Computed values

Crystal & System & Theory & Remark & Result \\
\hline
amorphous InGaZnO4 of low density (5.53 g/cm³) & O atom (bonded to 2 In and 1 Ga; 2.38 Å from the defect) at an O vacancy (charge 0; the missing O was bonded to 1 In, 2 Ga and 1 Zn; nearest metals Zn at 1.5 Å, Ga at 1.7 Å, Ga at 2.3 Å, In at 2.4 Å and Ga at 3.7 Å) & LAK on r²SCAN geometries & such values missed their lab check; a learned potential made the glass & quadrupole coupling C_Q of ¹⁷O 5.50 MHz \\
amorphous phase of In-Ga-Zn-O with 1:3:6 cation stoichiometry & O atom (bonded to 2 Ga and 1 Zn; 2.93 Å from the defect) at an O vacancy holding one H (charge +1; as H on metal; the missing O was bonded to 1 Ga and 3 Zn; nearest metals Ga at 1.7 Å, Zn at 2.1 Å, Zn at 2.4 Å, Zn at 2.8 Å and Zn at 3.3 Å) & LAK on r²SCAN geometries & such values missed their lab check; a learned potential made the glass & quadrupole coupling C_Q of ¹⁷O 5.33 MHz \\
amorphous phase of In-Ga-Zn-O with 4:2:3 cation stoichiometry & O atom (bonded to 3 In and 1 Ga; 3.94 Å from the defect) (the higher in coupling of 2 such) at an O vacancy holding two H (charge +2; as one H on metal and a hydroxyl; the missing O was bonded to 4 In; nearest metals In at 2.1 Å, In at 2.3 Å, In at 2.6 Å, In at 2.6 Å and In at 3.3 Å) & LAK on r²SCAN geometries & such values missed their lab check; a learned potential made the glass & quadrupole coupling C_Q of ¹⁷O 1.58 MHz \\
amorphous phase of In-Ga-Zn-O with 1:1:4 cation stoichiometry & O atom (bonded to 2 Ga and 1 Zn; 3.05 Å from the defect) at interstitial H (charge +1; as a hydroxyl; nearest metals Zn at 2.3 Å, Ga at 2.4 Å, Ga at 2.7 Å, Zn at 2.8 Å and Zn at 3.2 Å) & DFT-r2SCAN & such values missed their lab check; a learned potential made the glass; includes a lasting rearrangement of the glass & quadrupole coupling C_Q of ¹⁷O 5.64 MHz; field-gradient asymmetry η 0.32 \\
Ga$_2$O$_3$ in the amorphous phase & O atom (bonded to 3 Ga; 3.26 Å from the defect) at interstitial H (charge -1; as a hydroxyl; nearest metals Ga at 2.6 Å, Ga at 2.6 Å, Ga at 2.8 Å, Ga at 2.9 Å and Ga at 3.1 Å) & HSE06 on r²SCAN geometries & such values missed their lab check; a learned potential made the glass; metals trap two of the electrons, and in HSE06 such forms are almost never as stable as charge +1; includes a lasting rearrangement of the glass & quadrupole coupling C_Q of ¹⁷O 5.22 MHz \\
amorphous In-Zn-O with In:Zn = 1:1 & O atom (bonded to 3 In and 1 Zn; 3.96 Å from the defect) at interstitial H (charge +1; as a hydroxyl; nearest metals Zn at 2.4 Å, Zn at 2.6 Å, In at 2.6 Å, In at 2.8 Å and In at 3.0 Å) & HSE06 on r²SCAN geometries & such values missed their lab check; a learned potential made the glass & quadrupole coupling C_Q of ¹⁷O 2.51 MHz \\
amorphous phase of In-Ga-Zn-O with 1:2:1 cation stoichiometry & O atom (bonded to 2 Ga and 1 Zn at 1.81 to 1.98 Å), non-defective cell, melt-quench realization 4 & r²SCAN with semicore states & such values missed their lab check; a learned potential made the glass & quadrupole coupling C_Q of ¹⁷O 5.16 MHz \\
amorphous phase of In-Ga-Zn-O with 5:1:6 cation stoichiometry & O atom (bonded to 2 In and 2 Zn at 1.91 to 2.32 Å), non-defective cell, melt-quench realization 4 & DFT-r2SCAN & such values missed their lab check; a learned potential made the glass; the sign means little, as η is near 1 & quadrupole coupling C_Q of ¹⁷O 2.42 MHz; field-gradient asymmetry η 0.94 \\